Simulation summary

- tetragonal DyNbS₄ (No. 119), at 1 GPa: PBEsol spin polarization near the Fermi level -92.67 %, largest on-site spin moment 4.785 μ_B
- NdAuAl4Ge2 (R-3m): PBE spin polarization near the Fermi level 69.33 %, largest on-site spin moment 3.357 μ_B
- tetragonal CoAgCu₆ (No. 123), -3% biaxial strain in the (001) plane: PBE spin polarization near the Fermi level -60.28 %, largest on-site spin moment 1.383 μ_B, elastic strain energy 12.16 meV atom⁻¹
- monoclinic HfVO₄ (No. 14): PBEsol (remark: doubtful: the average over energy may be far from the value at the Fermi level itself, and can even change the other way) spin polarization near the Fermi level 95.65 %